Calculated properties

* Cs5Au4Br [Immm, orthorhombic]: r²SCAN shifted to the HSE06 gap long-wavelength index of refraction 1.99, ε∞ 3.95, index of refraction at 589 nm 2.15, birefringence in the long-wavelength limit 0.006, optical birefringence at 589 nm 0.011, Abbe coefficient 6.6
* C8H8O2S2 [P-1]: r²SCAN+rVV10 shifted to the HSE06 gap long-wavelength index of refraction 2.10, ε∞ 4.43, index of refraction at 589 nm 2.61, birefringence in the long-wavelength limit 0.916, optical birefringence at 589 nm 1.713, absorption threshold for vertical transitions at α = 1 μm⁻¹ 1.96 eV
* BaIn2O4 [P2_1/c, monoclinic]: r²SCAN shifted to the HSE06 gap long-wavelength index of refraction 2.01, ε∞ 4.04, index of refraction at 589 nm 2.07, birefringence in the long-wavelength limit 0.014, optical birefringence at 589 nm 0.016, absorption threshold for vertical transitions at α = 1 μm⁻¹ 3.16 eV
* MoO3 [Pm-3m, cubic]: r²SCAN shifted to the HSE06 gap long-wavelength index of refraction 3.11, ε∞ 9.70, index of refraction at 589 nm 4.42, absorption threshold for vertical transitions at α = 1 μm⁻¹ 1.94 eV, theoretical absorption threshold measured from the band-gap energy 1.10 eV, absorption threshold for vertical transitions at α = 10 μm⁻¹ 1.98 eV; vs experiment: MoO3 (Pnma): refractive index = 2.3, electronic permittivity = 5.31
* MgV2O4 [I4_1/a, tetragonal]: r²SCAN+U shifted to the HSE06 gap long-wavelength index of refraction 2.07, ε∞ 4.29, index of refraction at 589 nm 2.18, birefringence in the long-wavelength limit 0.101, optical birefringence at 589 nm 0.153, Abbe coefficient 9.0
* La2WO6 [P2_12_12_1, orthorhombic]: r²SCAN shifted to the HSE06 gap long-wavelength index of refraction 2.08, ε∞ 4.32, index of refraction at 589 nm 2.13, birefringence in the long-wavelength limit 0.036, optical birefringence at 589 nm 0.039, Abbe coefficient 29
* MgMnF5 [P2_1/c, monoclinic]: r²SCAN+U shifted to the HSE06 gap long-wavelength index of refraction 1.48, ε∞ 2.19, index of refraction at 589 nm 1.49, birefringence in the long-wavelength limit 0.080, optical birefringence at 589 nm 0.086, Abbe coefficient 54
* BaCrV2O8 [P-3m1]: r²SCAN+U shifted to the HSE06 gap long-wavelength index of refraction 2.10, ε∞ 4.41, index of refraction at 589 nm 2.22, birefringence in the long-wavelength limit 0.056, optical birefringence at 589 nm 0.085, absorption threshold for vertical transitions at α = 1 μm⁻¹ 2.93 eV